First-principles data

Crystal  Case  Theory  Remark  Result
cyclo[CH(CH2CH3)CH2CH2CH2CH2](ads) on NiAl(110), Al/Ni-terminated  -  rev-vdW-DF2  this method missed its lab check  Ead (negative = bound) -0.55 eV; energy of formation from CH4(g) and H2(g) 4.08 eV
AlCl3 adsorbed on Mo(110), with half a layer of O in threefold hollows (2×1)  coverage 0.89 per nm², intact  vdW-DF2  not checked against measurements; counts from the monomer, though the vapour can be largely dimers; at best metastable, as a reacted form is lower in r2SCAN+rVV10  energy of adsorption, negative when adsorption is favorable -1.67 eV